DFT results

GGA-PBEsol run on VCrSe2(10-10) (P-3m1), d_slab = 12.6 Å (remark: not the ground state; doubtful) finished: γ_surf = 0.40 J/m^2